DFT results

| Formula | Symmetry | Case | Method | Result | measured |
|---|---|---|---|---|---|
| orthorhombic ZrSn3O8 | Pmmm | - | r2SCAN | atomic volume 12.3 Å3/atom | - |
| hexagonal silicon monophosphide (SiP) | P63/mmc | - | r2SCAN+rVV10 | ΔHf -0.17 eV/atom | SiP (Cmc21): formation enthalpy = -62 kJ/mol (298 K, relative to white phosphorus) |
| orthorhombic LiLuTiO4 | Pnma | - | r2SCAN | compression modulus 118 GPa | - |
| rhombohedral YAgZnTe3 | R3m | - | r2SCAN | rigidity modulus 19 GPa; Young modulus 50 GPa | - |
| hexagonal barium metagermanate (BaGeO3) | P63cm | temperature: 300 | r2SCAN | Γ_4ph/Γ_total of heat-carrying phonons at room temperature (r2SCAN, BTE) 8.2 %; phonon mean free path at 50% cumulative lattice thermal conductivity at room temperature (BTE, r2SCAN) 15.9 nm | - |
| hexagonal titanium diboride | - | - | r2SCAN | ρel-ph (T = 300 K, lowest-resistivity direction) 6.21 μΩ cm | - |
| tetragonal AgMg2InTe4 | I-42m | - | DD-r2SCANH with spin-orbit coupling | Eg^dir − Eg (DD-r2SCANH) 0.00 eV | - |
| tetragonal YZr2N3 | P4/nmm | spin-orbit: if heavy | isotropic Eliashberg theory in r2SCAN | superconducting transition temperature from isotropic Eliashberg theory 11.5 K | - |